Calculated properties

| crystal | case | method | remark | result |
|---|---|---|---|---|
| H-covered amorphous InGaZnO4 (12.0 H/nm², initially bare) | 1.16 nm^2 surface supercell | r²SCAN+rVV10 | a rebuilt layer, which a real surface needn't reach; one patch of a glass that a learned potential made | mean QTAIM (Bader) atomic charge in the starting surface, surface Zn subsequently bonded to 1 added H 1.28 e; mean Bader charge of surface Zn bonded to 1 added H, after modification 1.21 e; dbb(Zn–O), mean over intact back bonds, before modification, surface Zn bonded to 1 added H 1.912 Å; dbb(Zn–O), mean over intact back bonds, after modification, surface Zn bonded to 1 added H 1.943 Å |
| perovskite (BaTiO3)_8 cell with 1 Ba missing and Ta occupying 2 of the Ti positions | stress-free monoclinic Cm phase, most stable ordering found, pseudocubic frame with a ≤ b ≤ c | DFT (LDA) | the same calculation in r2SCAN+rVV10 missed its lab check; the cell is polar, so this may be a frozen ferroelectric's response | polar soft-mode frequency ωSM along a 163 cm^-1; frequency of the b-polarised soft phonon 163 cm^-1; soft-mode frequency along the c axis 126 cm^-1; fraction of the a-axis ionic permittivity due to the soft mode 0.20; soft-mode fraction of the ionic dielectric tensor component ε_ion,bb 0.20; relative contribution of the soft mode to the lattice dielectric constant along c 0.13 |
| gaseous PH(NHMe)2 | name: bis(methylamino)phosphine | ωB97X-D3(BJ) | - | q_Hirshfeld(P) 0.13 e; Hirshfeld net atomic charge of the lone H substituent at the central P -0.02 e; Hirshfeld charge on each methylamido ligand -0.05 e |
| silicon (001) (clean, 2x1 reconstruction) | band of the umbrella of SiH3 bonded to Ge (one mode per cell) at the reacting site after the step SiH4(g) → SiH3* + H* (at neighbouring atoms of two dimers in one row (bare Si and bare Ge)), supercell cross-section 2.4 nm² | r²SCAN+rVV10 | the product may have lower forms | ν̃_harm 850 cm^-1; harmonic frequency ω of the deuterated analog (D for H) 630 cm^-1 |